Computed values

formula & space group & system & theory & remark & total magnetic moment per cell [μ_B] & highest spin moment of any atom [μ_B] \\
\hline
CrMgS$_{4}$Sc & Imma, no. 74 & neutral chromium-on-magnesium antisite defect (Cr$_{\mathrm{Mg}}$), 28-atom supercell & GGA-PBEsol & - & 16 & 3.183 \\
Ti2SnPtS8 & P3m1 & neutral Ti vacancy (site 1 of 2), 36-atom cell & TASK & doubtful: the moment doesn't fit the electron count, so bands are partly filled on this k-mesh & 2.875 & 0.391 \\
LiAgAl2Se4 & I-42m & neutral Al vacancy, 40-atom cell & HLE17 & - & 3 & 0.308 \\
ordered Mg$_{0.375}$Cd$_{0.375}$Zn$_{0.25}$Se & P$\bar{4}$, no. 81 & antimony substituting for cadmium (Sb$_{\mathrm{Cd}}$) (site 2 of 2), substitution level 1/6 & r²SCAN & doubtful: the moment doesn't fit the electron count, so bands are partly filled on this k-mesh & 0.704 & 0.259 \\
HfO$_{7}$Si$_{2}$V & C2, no. 5 & selenium substituting for oxygen (Se$_{\mathrm{O}}$) (site 1 of 4), substitution level 1/21 & r²SCAN & - & 9 & 2.401 \\
S$_{4}$SiSr$_{2}$ & P2$_{1}$/m, no. 11 & bismuth substituting for sulfur (Bi$_{\mathrm{S}}$) (site 2 of 3), substitution level 1/16 & GGA-PBEsol & - & 1 & 0.250 \\
MnO$_{8}$Sc$_{2}$Te & Cmmm, no. 65 & neutral manganese-on-scandium antisite defect (Mn$_{\mathrm{Sc}}$), 24-atom supercell & GGA-PBEsol & doubtful: the cell isn't fully relaxed & 9.482 & 2.904 \\
Ba5B4O10F2 & C2/c & Ge substituting for B (site 2 of 2), 1 in 8 & LDA & - & 1 & 0.256 \\
LaNaO$_{6}$Ti$_{2}$ & R3, no. 146 & neutral titanium vacancy (V$_{\mathrm{Ti}}$) (site 1 of 2), 40-atom supercell & r2SCAN+D3(BJ) & - & 4 & 0.806 \\
Ba2SiSe4 & Ama2 & B substituting for Si, 1 in 4 & r²SCAN & - & 0.999 & 0.203 \\
Br$_{6}$KPb$_{2}$Tl & R3, no. 146 & sulfur substituting for bromine (S$_{\mathrm{Br}}$) (site 1 of 2), substitution level 1/18 & r²SCAN & - & 1 & 0.384 \\
MgO$_{8}$P$_{2}$Sn & C2/m, no. 12 & bismuth substituting for tin (Bi$_{\mathrm{Sn}}$), substitution level 1/4 & LDA & - & 0.976 & 0.191 \\
Bi$_{2}$O$_{10}$Se$_{3}$ & C2/c, no. 15 & antimony substituting for selenium (Sb$_{\mathrm{Se}}$) (3-fold site), substitution level 1/6 & AM05 & - & 1 & 0.271 \\
Cu$_{2}$HfSe$_{5}$Sr$_{2}$ & C2/m, no. 12 & cobalt substituting for copper (Co$_{\mathrm{Cu}}$), 25% Co-doped & vdW-DF-cx & - & 2 & 1.819 \\
chalcopyrite MgSiP2 & I-42d & Bi substituting for Si, 1 in 10 & SOGGA & doubtful: the moment doesn't fit the electron count, so bands are partly filled on this k-mesh & 0.628 & 0.050 \\
ordered Cd$_{0.5}$Hg$_{0.5}$Se$_{0.5}$Te$_{0.5}$ & P3m1, no. 156 & neutral tellurium-on-cadmium antisite defect (Te$_{\mathrm{Cd}}$) (next to 4 Se), 32-atom supercell & GGA-PBEsol & doubtful & 0.104 & 0.028 \\
AuMnSe$_{4}$ & P2/m, no. 10 & bromine substituting for selenium (Br$_{\mathrm{Se}}$) (next to 2 Au and 1 Mn), 6.25% Br-doped & HSE & - & 13.82 & 3.939 \\
In3GaAl4N8 & Pm & neutral In interstitial, 32-atom cell & r²SCAN & doubtful & 0.339 & 0.031 \\
F$_{6}$GaLiRb$_{2}$ & R$\bar{3}$m, no. 166 & cadmium substituting for gallium (Cd$_{\mathrm{Ga}}$) (site 2 of 2), substitution level 1/4 & r2SCAN+D4 & - & 1 & 0.193 \\
Ba$_{3}$O$_{5}$V & I4/mcm, no. 140 & lanthanum substituting for barium (La$_{\mathrm{Ba}}$) (10-fold site), substitution level 1/12 & r²SCAN & - & 5 & 0.946 \\
CaMg2PAs & P3m1 & neutral As interstitial, 30-atom cell & GGA-PBEsol & doubtful & 0.450 & 0.083 \\
N$_{2}$OTaY & Pmc2$_{1}$, no. 26 & neutral yttrium vacancy (V$_{\mathrm{Y}}$), 40-atom supercell & r2SCAN+rVV10 & - & 3 & 0.610 \\
ordered In$_{0.875}$Al$_{0.125}$As$_{0.375}$Sb$_{0.625}$ & P3m1, no. 156 & neutral native antimony interstitial (Sb$_{\mathrm{i}}$), 48-atom supercell & r2SCAN50 & doubtful & 0.500 & 0.140 \\
C$_{2}$CuK & P4$_{2}$/mmc, no. 131 & neutral potassium vacancy (V$_{\mathrm{K}}$), 32-atom supercell & GGA-PBEsol & - & 0.999 & 0.069 \\